First-principles data

Crystal, System, Theory, Remark, Result
amorphous SiO2 with 4.1 OH per nm², "reaction O-[C3H9Si]* + Hf(MeCp)2Me2 → O-Hf(MeCp)2Me* + [C3H9Si]Me (Hf(MeCp)2Me2 = dimethylbis(methylcyclopentadienyl)hafnium) at a full inhibitor layer of (dimethylamino)trimethylsilane (bound by SiMe3(NMe2) + H* → SiC3H9* + C2H7N; 2.8 per nm²), less one molecule per cell,, 1.45 nm² cell", optB88-vdW//r²SCAN+rVV10, "not checked against measurements; a higher saddle may lie on the way; from a constrained structure, not a true saddle; one patch of a glass that a learned potential made; the slab has a lower form", apparent activation energy relative to the separated reactants 2.36 eV; barrier height measured from the adsorbed state 3.49 eV
amorphous HfO2 film surface with an areal OH density of 6.7/nm², "reaction O-H* + HfCp(NMe2)3 → O-Hf(C5H5)(NMe2)2* + HNMe2 (HfCp(NMe2)3 = (cyclopentadienyl)tris(dimethylamido)hafnium) at a full inhibitor layer of pivalic acid (bound by tBuCOOH + OH* → C5H9O2* + H2O; 3.3 per nm²), less one molecule per cell,, simulation cell cross-section 1.19 nm²", optB88-vdW//r²SCAN+rVV10, not checked against measurements; one patch of a glass that a learned potential made, "apparent activation energy relative to the separated reactants 1.06 eV; barrier height measured from the adsorbed state 2.47 eV; ΔETS, inhibited minus uninhibited surface, each at its best site 2.79 eV; reaction energy with the products still adsorbed, referenced to the separated reactants -0.16 eV; energy of the separated products relative to the separated reactants -0.47 eV"
Si3N4 (amorphous), "reaction Si-N + NH3 → Si-NH2 + H-N of one molecule with one Si-N bond, attack on the Si of an SiN4 unit at one 1.8 Å bond chosen for a low saddle point, leaving N shared by 3 Si at 114° and 115° to that bond", r²SCAN on r²SCAN+rVV10 geometries, "barely checked against measurements; a learned potential made the glass; other bonds change too; probably about 0.2 eV too low, to judge by coupled cluster on molecules; the attacked bond doesn't fully break", energy of the transition state with respect to the separated reactants (free molecule and glass) 1.26 eV
bare Ru(0001) slab, "reaction [C4H7O2]* + Ru(EtCp)2 → EtCp* + [C4H7O2]Ru(EtCp)* (Ru(EtCp)2 = bis(ethylcyclopentadienyl)ruthenium) at a full inhibitor layer of butanoic acid (bound by nPrCOOH → C4H7O2* + ½ H2; 6.3 per nm²), simulation cell cross-section 1.57 nm²", rev-vdW-DF2//r²SCAN+rVV10, "not checked against measurements; a structure isn't fully relaxed; a surface atom is drawn up, over an unknown barrier; from a constrained structure, not a true saddle; its electronic state is in doubt", apparent activation energy relative to the separated reactants 11.12 eV; barrier height measured from the adsorbed state 11.61 eV
bare TiN(100), "reaction RuO4 → RuO3* + O* at a full inhibitor layer of pyridine (bound by pyridine → C5H4N* + ½ H2; 4.5 per nm²), 1.78 nm² cell", optB88-vdW//r²SCAN+rVV10, "not checked against measurements; from a constrained structure, not a true saddle; its electronic state is in doubt", "apparent activation energy relative to the separated reactants -3.83 eV; ΔETS, inhibited minus uninhibited surface, each at its best site 2.23 eV"
bare W(110) slab, "reaction HfCp(NMe2)3 → Hf(C5H5)(NMe2)2* + NMe2* (HfCp(NMe2)3 = (cyclopentadienyl)tris(dimethylamido)hafnium) at a full inhibitor layer of butylphosphonic acid (bound by BuPO3H2 → PC4H10O3* + ½ H2; 5.4 per nm²), simulation cell cross-section 1.48 nm²", optB88-vdW//r²SCAN+rVV10, "not checked against measurements; a surface atom is drawn up, over an unknown barrier; from a constrained structure, not a true saddle", "apparent activation energy relative to the separated reactants 8.83 eV; barrier height measured from the adsorbed state 9.74 eV; ΔETS, inhibited minus uninhibited surface, each at its best site 11.06 eV"
bare Cu(111) slab, "reaction HfCl4 → HfCl3* + Cl* at a full inhibitor layer of butyl(dimethylamino)dimethylsilane (bound by SiMe2(nBu)(NMe2) → SiC8H20N* + ½ H2; 1.3 per nm²), less one molecule per cell,, simulation cell cross-section 1.48 nm²", rev-vdW-DF2//r²SCAN+rVV10, not checked against measurements, "apparent activation energy relative to the separated reactants -0.94 eV; barrier height measured from the adsorbed state 0.11 eV; ΔETS, inhibited minus uninhibited surface, each at its best site -0.31 eV; reaction energy with the products still adsorbed, referenced to the separated reactants -1.00 eV"
amorphous Al2O3 film surface with an areal OH density of 7.2/nm², "reaction CoCp(CO)2 → Co(C5H5)(CO)* + CO (CoCp(CO)2 = dicarbonyl(cyclopentadienyl)cobalt), simulation cell cross-section 1.11 nm²", r²SCAN+rVV10, this method missed its lab check on barriers; one patch of a glass that a learned potential made; the slab has a lower form, apparent activation energy relative to the separated reactants 0.69 eV
bare Mo(110) slab, "reaction [C4H4N]* + Mo(CO)6 → [C4H4N]Mo(CO)5* + CO at a full inhibitor layer of pyrrole (bound by pyrrole → C4H4N* + ½ H2; 4.6 per nm²), simulation cell cross-section 1.54 nm²", r²SCAN+rVV10, not checked against measurements, "apparent activation energy relative to the separated reactants 0.43 eV; barrier height measured from the adsorbed state 1.03 eV; reaction energy with the products still adsorbed, referenced to the separated reactants -0.10 eV; energy of the separated products relative to the separated reactants -0.08 eV"
amorphous InGaZnO4 film surface with an areal OH density of 6.9/nm², "reaction Hf(NMe2)4 → Hf(NMe2)3* + NMe2* (Hf(NMe2)4 = tetrakis(dimethylamido)hafnium), simulation cell cross-section 1.16 nm²", HSE06-D3(BJ)//r²SCAN+rVV10, r2SCAN+rVV10 missed its lab check on barriers; crowded by its periodic images; one patch of a glass that a learned potential made; the saddle may be that of another motion; the slab has a lower form, apparent activation energy relative to the separated reactants -1.77 eV
"wurtzite-structure (B4) CoO(0001) with 5.7 bridging OH per nm², standing in for the native oxide of cobalt", "reaction MoCl5 → MoCl5* (between the inhibitors) at a full inhibitor layer of aniline (bound by aniline + OH* → C6H6N* + H2O; 3.6 per nm²), simulation cell cross-section 1.40 nm²", rev-vdW-DF2//r²SCAN+rVV10, not checked against measurements; its electronic state is in doubt; the top may be a constrained point on the way into the layer; this method nearly closes the oxide's gap, apparent activation energy relative to the separated reactants -0.99 eV